G0W0+BSE run on trigonal La2SSeH2 (space group P-3m1) finished: n_BSE(589 nm) = 2.709
HSE06 run on tetragonal VCuZn6 (space group P4/mmm) finished: E_f = 0.00 eV per atom
AM05 run on cubic Ag3VSe4 (space group P-43m) finished: E_f = -0.32 eV per atom
PBEsol run on monoclinic Mn2GaC (space group C2/m) (remark: doubtful: it relaxed to a cell whose proportions differ from the given one's by over 8%) finished: computed energy gap = 0.00 eV
PBEsol run on monoclinic KTlTeSe4 (space group Cm) finished: reciprocal of the direction-averaged inverse hole effective mass = 0.497 mₑ, GH = 10.91 GPa, modulus of elasticity (Hill average) = 28.53 GPa, ν_VRH = 0.307, aggregate compressional wave velocity VP = 2.622 km s⁻¹
HSE06 run on CsNdO2 (space group R-3m) finished: computed energy gap = 3.23 eV
vdW-DF-C09 run on NiCu2Al (space group F-43m) finished: E_f = -0.29 eV per atom
vdW-DF3-opt1 run on BaMgAsBr (space group P4/nmm), +2% biaxial strain in the (110) plane finished: ΔE vs. the undeformed cell = 4.756 meV per atom, avg. in-plane stress (+ = tension) = 1.367 GPa
r2SCAN+D4 run on CaMgBiCl (space group R-3m) finished: atomic volume = 28.1 Å³/atom
r²SCAN run on cubic Sn3P4 (space group P-43m) (remark: without LO-TO splitting) finished: highest-frequency Γ mode without LO–TO splitting = 321 cm^-1
PBEsol+U run on cubic Ba2CrSbO6 (space group Fm-3m), +1.5% biaxial strain in the (111) plane finished: highest spin magnetic moment among all atomic sites = 2.873 Bohr magnetons, ΔE vs. the undeformed cell = 5.611 meV per atom, avg. in-plane stress (+ = tension) = 4.794 GPa
HSE06 run on CaSr3S4 (space group P4/mmm) finished: computed minimum direct band gap = 3.432 eV